- (0001) surface of β-Si$_3$N$_4$ with 6.0 OH and 6.0 NH groups per square nanometre, reaction N-H* + HfCl4 → N-HfCl3* + HCl, in-plane cell area 1.50 nm²: r2SCAN+rVV10 (remark: other bonds change too; the slab has a lower form) length of the Hf-N bond created by the reaction, measured in the product 2.11 Å
- α-cristobalite SiO$_2$(101) surface with a single-silanol density of 4.9 nm⁻², reaction O-HfBr3* + NH3 → O-HfBr2(NH2)* + HBr (co-reactant's ligand exchange; following O-H* + HfBr4 → O-HfBr3* + HBr; the grafted Hf is bonded to one O and one OH of the surface), in-plane supercell area 1.63 nm²: r2SCAN+rVV10 Hf-N internuclear distance across the new bond in the optimized product structure 2.06 Å, H-O internuclear distance across the new bond in the optimized product structure 0.98 Å